{"formula": "Ag2HgSiSe4", "sg": "I-42m", "case": "+6.75% shear strain between [110] and [001]", "xc": "r2SCAN", "lowest optical-branch frequency at the BZ center (negative for an imaginary mode) [cm⁻¹]": 13.69}
{"formula": "ordered GaP0.5As0.5", "sg": "P3m1", "case": "-1% biaxial strain in the (0001) plane", "xc": "vdW-DF2", "elastic strain energy [meV per atom]": 2.199, "average in-plane stress (tensile positive) [GPa]": -1.454}